Simulation summary

r2SCAN on r2SCAN+rVV10 geometries run on glassy SiO_x at x = 1.5 (Si₄₄O₆₆ structural model), one N2 molecule (remark: not checked against measurements; the glass is a bond-switching model; in some cells the top is approximate, as no saddle converged, or a lower site may be missing) finished: median Ea for diffusion (highest transition state on the easiest route through the glass vs. the most stable site, n = 5 cells) = 1.25 eV
PBE0-D3(BJ) on r2SCAN+rVV10 geometries run on amorphous SiBCN with 8% H (modelled as Si28B24N54C8H10), one NO molecule (remark: not checked against measurements; the glass is a bond-switching model; the search can miss sites where the gas takes an electron or reacts; for the intact gas, which may also react with the glass; may be too low, as a cell with no path isn't counted; in some cells counted from a lower form of the glass, or what the saddle joins is unconfirmed, or the barrier is only a lower bound for its path, or the top is approximate, as no saddle converged, or a structure isn't fully relaxed, or another electronic state may be lower) finished: median Ea for diffusion (highest transition state on the easiest route through the glass vs. the most stable site, n = 4 cells) = 1.12 eV
r2SCAN+rVV10 run on HfAl₂O₅ with an amorphous structure, one Ar atom, at one cell's bottleneck, in a ring of 4 Al, 1 Hf and 5 O atoms, centred 1.84 Å from the nearest atom of the undisturbed glass, closest contact Ar to O 2.38 Å (remark: not checked against measurements; a learned potential made the glass; counted from a lower form of the glass) finished: migration barrier from the lowest-energy site to the highest saddle point on the most favorable path through the glass = 2.80 eV